Simulation summary

With rev-vdW-DF2, we obtain for a bilayer of α-In2Se3-type Ga2Se3 (fourfold side down) on α-In2Se3-type Ga2Se3 (fourfold side up) in AcBbA AcCbA stacking (atomic planes listed from the bottom, A/B/C for anions and a/b/c for cations) (remark: not checked against measurements; sensitive to the choice of valence shells) an energy relative to AcBbA BaAcB stacking of 69.69 meV per unit cell and a van der Waals gap (distance between facing atomic planes) of 3.892 Å.